Calculated properties

sodium manganese arsenide NaMnAs (space group Pnma, orthorhombic) by r2SCAN+rVV10 -> mass per unit volume 4.36 g/cc, energy above the convex hull of competing phases 66 meV per atom, cohesive energy Ec 3.15 eV/atom; vs observed: NaMnAs (Cu2Sb type, P4/nmm): density = 4.09 g/cm³ (measured density)
intermetallic BaCdSn (space group P-62m, hexagonal) by DFT-r2SCAN -> mass per unit volume 6.27 g/cc, energy above the convex hull of competing phases 92 meV per atom, cohesive energy Ec 2.70 eV/atom, DOS at EF 0.14 per eV per atom
yttrium scandium oxide Y₃Sc₅O₁₂ (space group Pm, monoclinic) by DFT-r2SCAN -> mass per unit volume 4.73 g/cc, energy above the convex hull of competing phases 45 meV per atom, cohesive energy Ec 7.15 eV/atom
thorium titanium nitride ThTi₂N₄ (space group P2₁/m, monoclinic) by DFT-r2SCAN -> mass per unit volume 6.77 g/cc, energy above the convex hull of competing phases 77 meV per atom, cohesive energy Ec 6.60 eV/atom